Computed values

| Formula | Space group | Case | Functional | Remark | Work function Φ [eV] |
|---|---|---|---|---|---|
| V8Pt | - | (101) film, about 11 Å thick ({310} on the underlying cubic axes), with Nb for the outermost V | r²SCAN | - | 3.62 |
| WIr5Al4 | P4/mmm | (110) surface, 4.1 Å film | rev-vdW-DF2 | - | 5.22 |
| (001) monoclinic Ca$_{4}$PdIn surface | C2/c | 5.6 Å thick film | HSE | - | 2.76 |
| (110) cubic Ba$_{2}$YMoO$_{6}$ surface | Fm$\bar{3}$m | 8.8 Å thick film | HSE | - | 2.82 |
| Ni2InGa2 | - | (10-10) film, about 11 Å thick (on the ordered crystal's own axes), with Pb for the outermost Ga | HSE | - | 4.16 |
| (001) orthorhombic TaPt$_{2}$ surface | Pnma | 8.5 Å thick film | mBEEF | - | 4.29 |
| (10$\bar{1}$1) rhombohedral V$_{4}$Cr surface | R$\bar{3}$m | 6.9 Å thick film | HSE | - | 3.66 |
| Sc3Au2CuZn3 | P-62m | (10-10) surface, 18.2 Å film | SCAN+rVV10 | - | 3.78 |
| VWFe$_{2}$ | - | (110) film, thickness ~8 Å, Ru replacing the outermost Fe atoms | HSE | - | 4.91 |
| (11$\bar{2}$0) trigonal HfPd$_{2}$P$_{2}$ surface | P$\bar{3}$m1 | 7.8 Å thick film | GGA-PBEsol | - | 4.76 |
| (10$\bar{1}$0) hexagonal Sc$_{6}$ZnTe$_{2}$ surface | P$\bar{6}$2m | 13.3 Å thick film | HSE | - | 3.36 |
| (110) tetragonal Y$_{2}$SbTe surface | P4/mmm | 9.2 Å thick film | r2SCAN+SOC | doubtful | 3.15 |